DFT results

CCSD(T)//ωB97X-D3(BJ) run on appearance of H⁺ from gaseous SnH₂(OH) under electron impact (co-products: SnH(OH) + 2 e⁻) (remark: not checked against measurements) finished: thermochemical threshold at 0 K = 15.07 eV
LC-ωPBE-D3(BJ)/SMD//B3LYP-D4 run on aqueous Y(OH)₂(H₂O)-OY(OH)₂(H₂O) + H₂O₂ reaction (Y–O cleaved, etchant O–O bond preserved, Y₂O₃ cluster model), plus 3 explicit H2O, etchant conc. 1 M, route beginning with attachment of the incoming group to the metal (remark: this method missed its lab check; includes the metal's uptake of water; the metal may hold too few waters; forms with a further bridge, which can be much lower, were left out) finished: ΔG of the product complex vs. separated reactants (25 °C) = -41.4 kJ/mol
r²SCAN+rVV10 run on monoclinic (P21/c) Hf0.5Zr0.5O2 with Ba on 3.12% of the cation sites and compensating vacancies on 1.56% of the O sites, clamped to the polar phase's (111) plane at -1% biaxial strain, in its own lowest orientation, one quasi-random Zr16Hf15BaO63 cell (remark: not checked against measurements; the monoclinic phase is strongly distorted) finished: average low-frequency dielectric constant at constant strain = 28.0, strain-clamped static permittivity along the film normal, long axis at ~55° and twofold axis at ~55° to the normal, normal within its acute angle = 28.1, direction-averaged optical permittivity = 4.71, lowest principal clamped static permittivity ε^S = 18.7, intermediate principal component of the static permittivity tensor (clamped) = 24.8, largest principal static dielectric constant at fixed strain = 40.6
r2SCAN meta-GGA run on a-In–Ga–Zn–O with cation ratio In:Ga:Zn = 1:3:6, Zn atom (bonded to 4 O; 3.10 Å from the defect) at interstitial H (charge -1; as a hydroxyl; nearest metals Zn at 2.5 Å, Zn at 2.6 Å, In at 2.7 Å, Ga at 3.0 Å and Zn at 3.0 Å) (remark: not checked against measurements; a learned potential made the glass; it may ionize in a larger cell; metals trap two of the electrons, and in HSE06 such forms are almost never as stable as charge +1; includes a lasting rearrangement of the glass; without the cell's charged background, about 0.2 eV higher per unit of positive charge; with the core hole its sign may differ) finished: Zn 1s XPS binding energy shift (initial-state approximation) referenced to the mean of all Zn sites in the defect-free film = -0.01 eV, initial-state zinc 1s core-electron binding energy minus that of the same atom without the defect = -0.04 eV
RPBE//rev-vdW-DF2 run on reaction Zr(Cp)* → Zr(cyclo[CCHCHCHCH])* + H* on Si-terminated ZrSi2(021) (axes c < a < b) (remark: this method puts whole depositions too far uphill) finished: energy change of the surface reaction, each species adsorbed on its own = 0.74 eV
RPBE on rescaled r²SCAN geometries run on excess nitrogen atom in a-Ta₂N, ensemble average over cells, no zero-point contribution (remark: not checked against measurements; a learned potential made the glass) finished: ΔE_sol per atom from N₂(g) at the lowest-energy site = -1.76 eV
r2SCAN meta-GGA run on a-In–Ga–Zn–O with cation ratio In:Ga:Zn = 3:1:1, O atom (of a hydroxyl; neighbours Ga at 2.15 Å (which has 5 O), In at 2.16 Å (5 O); H at 0.967 Å; 0.97 Å from the defect) at interstitial H (charge +1; as a hydroxyl; nearest metals Ga at 2.6 Å, In at 2.6 Å, In at 2.6 Å, In at 3.0 Å and Zn at 3.2 Å) (remark: such values missed their lab check; a learned potential made the glass) finished: ¹⁷O quadrupolar coupling constant C_Q = -6.78 MHz, EFG asymmetry parameter η = 0.46
ωB97M-V/SMD//B3LYP-D4 run on wet-chemical oxidation of the Si-Ge bond in native-oxide-capped SiGe (Si(OSiH₃)₃-GeH₃ cluster) by aqueous PAA (peracetic acid), multistep oxidation in 1 M etchant with 3 extra explicit solvent waters (remark: this method missed its lab check; the change with temperature is unreliable; ωB97M-V's barriers for Ge and SiGe are far above those from measured etch rates) finished: ΔG‡ at 80 °C (maximum rise in G from the reactants or any prior minimum) = 99.3 kJ/mol, per-bond log10 TST rate (rate in s⁻¹) for 1 M etchant at T = 80 °C = -1.8
r²SCAN on r²SCAN+rVV10 geometries run on amorphous Si₃N₄ bearing 4.3 NH₂ groups and 4.3 NH groups per square nanometer, reacted HfI4 (split into HfI3 (on N) and I (on Si)), adsorbed at a surface density of 0.86 × 10¹⁴ per cm² (remark: one small patch, and a learned potential made the glass; the surface is metastable, as it has a lower form; other products may be lower) finished: change in the vacuum energy level from the adsorbate-free to the adsorbate-covered surface = 2.28 eV
RPBE//rev-vdW-DF2 run on surface reaction CCHCHCC(C)O_ads → CCHCHC_ads + CCO_ads over Ir(111) finished: activation energy (Ea) relative to the adsorbed reactant state = 0.82 eV
r2SCAN meta-GGA run on atomic Ti adsorbed on the Si/Ti-terminated (010) facet of TiSi (structure type FeB), non-reconstructed surface (remark: this method missed its lab check on pure metals' adatoms; its lowest form is Ti on Si's site plus Si adatom; may not be converged with the cell's size; uses lower magnetic states in which it wasn't relaxed; this ideal face wouldn't be stable in equilibrium) finished: diffusion barrier Em along [001] = 1.81 eV, effective diffusion barrier along [001], formation energy plus migration barrier, stoichiometric crystal at 300 °C = 2.81 eV, ETS − E(unreconstructed defect) for migration along [001] = 1.20 eV
harmonic transition-state theory on optB88-vdW//rev-vdW-DF2 run on dissociation of adsorbed CF₂ into adsorbed CF and F on Rh(111) (remark: the same calculation in rev-vdW-DF2 missed its lab check on barriers) finished: log10 of the forward rate constant in s⁻¹ at 200 °C = 9.2, log10 of the forward rate constant in s⁻¹ at 300 °C = 9.8, log10 of the forward rate constant in s⁻¹ at 400 °C = 10.3, log10(k_rev/s⁻¹) at 300 °C, per site at unit coverages = 3.6
LAK on r²SCAN geometries run on Zn-substituted GaAs (F-43m, 1.56% Zn occupancy on the Ga site, 3.4×10²⁰ cm⁻³), periodic dopants in the neutral charge state, lattice vectors of the r2SCAN-relaxed undoped host, spin-orbit effects omitted (remark: the same calculation in HSE06 missed its lab check) finished: shift of the absorption onset to higher energy on adding as many holes to the rigid bands of the undoped host = 0.281 eV, rigid-band optical mass of the undoped host at the same hole density = 0.410 m_e, bare plasma frequency ωp of the pristine host under rigid-band p-type doping to the same carrier density = 1.07 eV
r2SCAN meta-GGA run on hydrogen-occupied oxygen vacancy (one H) in amorphous In₂O₃, site-averaged (remark: a learned potential made the glass; not checked against measurements) finished: reaction energy (eV/H) for vacancy filling from gaseous H₂, empty q = 0, filled q = +1, Fermi level pinned at the CBM, negative = favorable = -0.88 eV, reaction energy (eV/H) for vacancy filling from gaseous H₂, empty q = +2, filled q = +1, Fermi level pinned at the CBM, negative = favorable = 0.36 eV
r²SCAN + Boltzmann transport run on β-zirconium monosilicide [#63] (remark: this method missed its lab check) finished: λa at 295 K, electron mean free path from (ρλ)_a/ρph,a = 18.0 nm, λb at 295 K, electron mean free path from (ρλ)_b/ρph,b = 16.9 nm, electron mean free path λ along c at 295 K, from the ρλ product and the phonon-limited resistivity = 19.0 nm, current-weighted electron MFP along a at 295 K = 20.0 nm, current-weighted electron MFP along b at 295 K = 18.0 nm, current-weighted electron mean free path along the c axis at 295 K = 20.5 nm
r²SCAN+rVV10 run on PhSH adsorbed on dried amorphous SiO2, with strained, exposed Si and 1.4 free OH per nm², not dissociated, surface concentration 0.69E14 cm-2 (remark: this method missed its lab check; one small patch, and a learned potential made the glass; the surface is metastable, as it has a lower form) finished: E_ads (negative for stable adsorption) = -1.11 eV
r²SCAN+SOC + Boltzmann transport run on Ni3Sn [Pmmn], with the a axis shorter than b (remark: the same calculation in r2SCAN missed its lab check) finished: a-axis phonon-limited resistivity at 295 K = 7.15 μΩ·cm, b-axis phonon-limited resistivity at 295 K = 9.70 μΩ·cm, ρph along the c axis at 295 K = 7.71 μΩ·cm, ρph,avg at 295 K (average over directions) = 8.05 μΩ·cm
r²SCAN+rVV10 with HSE06 band edges + a hydrogenic model with r²SCAN's band mass run on γ-indium monoselenide [#160], magnesium in an interstitial position (remark: a lower state may be missing) finished: double donor level (+/2+) above Ev = 1.08 eV, double donor level (+/2+) below Ec = 0.08 eV
rev-vdW-DF2 run on the reaction NbH2Cp2* → NbH2(Cp)* + (Cp)* on Si-terminated NbSi2(10-12) (remark: this method puts whole depositions too far uphill; the surface itself rearranges) finished: energy change of the surface reaction, each species adsorbed on its own = -0.92 eV
RPBE//rev-vdW-DF2 run on reaction Ti(CH3)(Cp)* → Ti(Cp)* + CH3* on Al-terminated Al3Ti(110) finished: activation energy (Ea) relative to the adsorbed reactant state = 0.13 eV
HSE06 hybrid DFT run on V₃B₂ [#127] (remark: not checked against measurements; this method has a lower state, which isn't used) finished: total Fermi surface area, summed over both spins = 20.0 Å⁻², average carrier speed at the Fermi level = 5.88 ×10⁵ m/s, electronic density of states at the Fermi energy, N(EF) = 0.223 states/(eV atom)
ωB97M-V//ωB97X-D3(BJ) run on rearranged CoH₂F⁺ → CoHF⁺ + H (gas phase) (remark: not checked against measurements; spin-contaminated) finished: dissociation energy at 0 K = 4.10 eV
r²SCAN+rVV10 run on Si(100)-(2×1) slab fully H-capped at the dimers, one H per dimer atom, etch step (*Ge)(*Si)(*SiH)SiH + HCl(g) → (*Ge)(*SiH)SiHCl + *SiH (HCl breaking the Si-Si back bond; Ge in place of one of the site's Si neighbours), 1.18 nm² supercell (remark: other bonds change too) finished: ΔE_ZPE for the barrier measured from the adsorbed state = -0.03 eV, zero-point correction to the apparent activation barrier, measured from the separated reactants = 0.00 eV, ZPE correction to the reaction energy (separated reactants → product) = 0.07 eV
scalar-relativistic ωB97M-V run on pair of neutral Fe and Sn atoms in vacuum, lowest electronic state found, unrestricted calculation (remark: unlike r2SCAN's) finished: excess of α over β electrons at an interatomic distance of 0.3 Å = 2, excess of α over β electrons at an interatomic distance of 0.5 Å = 0.00, excess of α over β electrons at an interatomic distance of 0.7 Å = 0.00, excess of α over β electrons at an interatomic distance of 1 Å = 2, excess of α over β electrons at an interatomic distance of 1.2 Å = 2
GGA-PBEsol run on HfO₂ + 6.25 at.% Bi (cation basis), orthorhombic Pbca, antipolar, with 1.56% of O sites empty to balance the dopant charge, no applied stress, one SQS realization with cell contents Hf₃₀Bi₂O₆₃ (remark: not checked against measurements) finished: relative energy with respect to the ferroelectric Pca2_1 phase = -10.3 meV per formula unit
HSE06 hybrid DFT run on HZO (HfZrO₄) [#2], germanium incorporated on the zirconium sublattice, alloy with ordered site occupancies (remark: the carriers may be the host's own; a charge may not be stable; the host's gap may be too narrow) finished: transition level (0/2+) above Ev = 0.94 eV, transition level (0/2+) below Ec = 4.51 eV
r²SCAN+rVV10 run on HfO₂(1̄11) (monoclinic, hydroxylated, terminal OH 2.3/nm², bridging OH 2.3/nm², H₂O 2.3/nm²), band of the free O-H stretch of hydrogen-bonded OH2 bonded to Hf (3 modes per cell), 1.3 nm² surface cell (remark: not checked against measurements) finished: infrared intensity per cell for polarization perpendicular to the surface = 0.1 km/mol
transition-state theory on optB88-vdW//r²SCAN+rVV10 run on bare Cu(111), reaction C4H9S* + H2O → BuSH + OH* at a full inhibitor layer of butanethiol (bound by BuSH → C4H9S* + ½ H2; 6.1 per nm²), 1.48 nm² cell, gas at 10 Pa (remark: r2SCAN+rVV10 missed its lab check on layers' densities and losses; a higher saddle may lie on the way) finished: base-10 logarithm of the per-site net rate in s⁻¹ at 150 °C, assuming no competing reactions = -12.9, base-10 logarithm of the per-site net rate in s⁻¹ at 250 °C, assuming no competing reactions = -9.1, base-10 logarithm of the per-site net rate in s⁻¹ at 350 °C, assuming no competing reactions = -6.7, base-10 logarithm of the per-site net rate in s⁻¹ at 450 °C, assuming no competing reactions = -5.2
GGA-PBEsol run on C54 titanium disilicide [#70], niobium incorporated on the titanium sublattice (remark: not checked against measurements) finished: relaxation volume = 1.7 Å³, biaxial strain coefficient of the formation energy, (001) plane, tensile strain positive = -29 meV/%, formation energy change per unit tensile strain under [100] uniaxial stress = -16 meV/%
LAK on r²SCAN geometries run on amorphous In-Ga-Zn oxide (In:Ga:Zn = 1:2:1), Zn atom (bonded to 4 O; to 5 O without the defect; 1.99 Å from the defect) at an O vacancy holding two H (charge +2; as one H on metal and a hydroxyl; the missing O was bonded to 2 In, 1 Ga and 1 Zn; nearest metals Zn at 2.0 Å, Ga at 2.1 Å, In at 2.5 Å, In at 2.9 Å and Ga at 3.2 Å) (remark: such values missed their lab check; a learned potential made the glass) finished: ⁶⁷Zn quadrupolar coupling constant C_Q = -14.6 MHz
r²SCAN+rVV10 run on bare Mo(110), reaction WF5* → WF4* + F* (further dissociation; following WF6 → WF5* + F*; the grafted W is bonded to four Mo of the surface), 1.12 nm² cell finished: transition-state interatomic distance of the W–F bond broken in the reaction = 2.47 Å, lower bound on the imaginary frequency of the transition state = 107 cm⁻¹
PBE0-D3(BJ) run on gaseous HfCpCl3 finished: total dipole moment = 4.04 D, energy of the highest-lying occupied molecular orbital = -7.97 eV, calculated HOMO-LUMO energy gap = 6.31 eV, zero point energy = 232.0 kJ/mol, standard molar entropy S°_m(298 K) = 419 J/(mol K), harmonic wavenumber of the strongest infrared band = 365 cm⁻¹